Calculated properties

At the LDA level, ordered Mo0.75W0.25S3 [P4] shows a hole mass (harmonic mean over directions) of 0.897 m_e.
At the GGA-PBEsol level, Ag2NiSi [P6_3/mmc] shows a lowest optical phonon at the zone centre (negative if imaginary) of 81.64 cm⁻¹.
At the GGA-PBEsol level, YMoN3 [Cmcm] shows a mean electron effective mass of 0.74 m_e.
At the MACE-MPA-0+D3(BJ) (machine-learned potential) level, Ca3SSe2 [P-3m1] shows a shear modulus (Hill average) of 37.21 GPa, a Young's modulus (Hill average) of 91.45 GPa, an elastic constant C11 of 103.8 GPa, an elastic constant C12 of 29.86 GPa, an elastic constant C13 of 36.30 GPa and an elastic constant C33 of 93.40 GPa.
According to SOGGA11, YZrCu2In2 [P-6m2] has a formation energy of -0.4 eV/atom.
According to SevenNet-l3i5 (machine-learned potential), Pd3O8 [R-3] (remark: without LO-TO splitting) has a highest zone-center phonon frequency of 867 cm-1.
At the HSE level, BaCaAu2P2 [P-3m1] shows a lowest optical phonon at the zone centre (negative if imaginary) of 57.15 cm⁻¹.
According to LDA, HfPdAgAl [F-43m] (5 GPa) (remark: without LO-TO splitting) has a highest zone-center phonon frequency of 246 cm-1.